First-principles data

compound  space group  case  method  average DOS within approximately ±0.4 eV of the Fermi level [states/eV per atom]
Sn2Te3  No. 166  neutral B at an interstitial site, 35-atom supercell  r2SCAN+rVV10  0.442
Co3Ge2  No. 12  -  DFT (r2SCAN)  0.489
VTaCSi  P-3m1  B substituting for C (next to 6 V), 1 in 8  DFT (r2SCAN)  0.389
2H-NbS2  -  -  LDA (VWN)  0.720